Simulation summary

Ba2Pt6GaAs (R-3m), neutral Ga interstitial, 30-atom cell, from the pure elements by r2SCAN meta-GGA -> formation enthalpy 0.88 eV
(010)-oriented Zr2TiC2 surface (C2/m), 4.7 Å thin film by DFT-LDA -> DOS within ~0.2 eV of EF 0.735 states/eV per atom
(100)-oriented antiperovskite Sr3GeO surface (Pnma), 3.5 Å thin film by r²SCAN+D3(BJ)-ATM -> IP 2.50 eV
Bi2Sn3As6 (Cm), V substituting for Sn (site 3 of 3), 1 in 9 by r2SCAN meta-GGA -> total spin magnetic moment of the cell 3.022 μB, largest atomic spin magnetic moment 2.706 μB
TaW (P4/nmm), Nb substitutional on Ta, substituted fraction x = 1/16 by r2SCAN meta-GGA -> a-axis length 3.210 angstrom, cell length c 6.532 angstrom, average of the 14 shortest interatomic distances from the doping site 2.997 angstrom, ΔV_atom/V_atom 0.001 %
Ga3BN3P (P3m1), neutral P vacancy, 32-atom cell by HSE06 hybrid DFT -> computed width of the largest electronic gap close to EF 0.838 eV, computed gap between the highest occupied and lowest unoccupied levels 0.838 eV, total spin magnetic moment of the cell 1 μB, largest atomic spin magnetic moment 0.152 μB
In7NP6 (Cm), Sb substitutional on P (site 3 of 3), substituted fraction x = 1/12 by r2SCAN meta-GGA -> ΔE_sub 0.69 eV
GaPSe4 (P-1) by rVV10 -> a-axis length 6.170 angstrom, lattice parameter b 6.334 angstrom, cell length c 10.36 angstrom
Sc3ZrPd12 (P4/mmm), Ti substitutional on Sc (site 2 of 2), substituted fraction x = 1/6 by r²SCAN+rVV10 -> DOS within ~0.4 eV of EF 0.470 states/eV per atom
Ti3Pt (Pm-3n), Pd substitutional on Pt, substituted fraction x = 1/8 by HSE06 hybrid DFT -> DOS within ~0.4 eV of EF 0.861 states/eV per atom
Ba2In2Bi2P (C2/m), Si substitutional on Bi, substituted fraction x = 1/8 by HSE06 hybrid DFT (remark: doubtful) -> ΔE_sub 1.25 eV
CuIr3In8 (Pm-3m) by DFT (PBEsol) -> V/N 20.9 Å³ per atom
CoPtCu4 (P-3m1) by DFT-LDA -> net spin moment 0.25 Bohr magnetons per atom
(010)-oriented TiCoP surface (Pnma), 3.5 Å thin film by MS1 (remark: doubtful: it includes the strain energy of another functional's geometry) -> surface energy γ 2.58 J/m^2
Ti8Mo4Ni3Rh (Pm-3m) by r2SCAN meta-GGA -> E_f -0.35 eV per atom
Ba2Au3Ge (Pmm2), neutral Ge on the Au site (next to 1 Au and 2 Ge), 24 atoms per supercell, pure elements as reference by vdW-DF3-opt2 (remark: doubtful: it includes the strain energy of another functional's geometry) -> formation enthalpy 0.15 eV
CdHg3Te4 (R3m), (11-20) surface, 4.6 Å film by DFT (PBEsol) -> IP 5.08 eV
Hf3Zn3N (Fd-3m), Sr substitutional on Hf, substituted fraction x = 1/12 by optB88-vdW (remark: doubtful: the average over energy may be far from the value at the Fermi level itself, and can even change the other way) -> DOS within ~0.4 eV of EF 0.570 states/eV per atom
AgBiW2O8 (C2/m), neutral W interstitial, 24-atom cell, from the pure elements by mBEEF (remark: doubtful: it includes the strain energy of another functional's geometry) -> formation enthalpy 4.87 eV
Ga3AlN4 (R3m), (11-20) surface, 4.7 Å film by r²SCAN+D4 -> IP 5.62 eV
HfIn2 (P4/mmm) by r2SCAN meta-GGA -> a-axis length 3.111 angstrom, cell length c 7.280 angstrom
Mg5STe4 (I-4m2), (100) surface, 6.7 Å film by mBEEF (remark: doubtful: the cells may differ in a second way, such as a distortion that only some of them made, so their differences needn't come from the stated change) -> IP 5.95 eV
Mn3Ni (P63/mmc) by HSE06 hybrid DFT -> computed bandgap energy 0.00 eV
Sn2SSe3 (P3m1), neutral Sn-on-S antisite (site 1 of 2), 36-atom cell, from the pure elements by r²SCAN+D3(BJ) -> formation enthalpy 1.99 eV
Ni2InSnBi2 (P42/mcm) by HSE06 hybrid DFT -> computed bandgap energy 0.00 eV
rock salt InP (Fm-3m) by r2SCAN meta-GGA -> a-axis length 5.496 angstrom
Pd3ZnO6 (Cmmm), neutral Pd vacancy (6-fold site), 40-atom cell by r2SCAN meta-GGA -> total spin magnetic moment of the cell 3.926 μB, largest atomic spin magnetic moment 0.364 μB
AuCu2InSn4 (P-3m1), Ni substitutional on Cu, substituted fraction x = 1/8 by MS-B86bl (remark: doubtful: it includes the strain energy of another functional's geometry) -> ΔE_sub -0.52 eV
Ga4C3 (C2/m) by DFT (PBEsol) (remark: doubtful: two programs disagree under PBEsol) -> V/N 12.3 Å³ per atom
Hf2VZn (P4/mmm) by r2SCAN meta-GGA -> V/N 17.9 Å³ per atom
Li2AcBS4 (I-42m) by HSE06 hybrid DFT -> computed min. direct gap 2.808 eV, hole effective mass mh* harmonically averaged over directions 0.739 m₀
PtSnMoS6 (P312), two-dimensional crystal, thickness of 2 layers by HSE12s -> electron affinity χ 5.54 eV